Calculated properties

HSE06 run on Ru3RhNiAl5 in P4mm finished: computed band gap = 0.00 eV
PBEsol run on Ni5AgCu4Bi2 in Cm, on the lattice of Ni5AgCu4Sn2 finished: computed band gap = 0.00 eV
HSE06+D3 run on Be2Br3I in Cm finished: computed band gap = 6.12 eV
HSE06 run on tetragonal NpRh2Ge2 in I4/mmm, no. 139, +1.5% (110) biaxial strain finished: computed band gap = 0.00 eV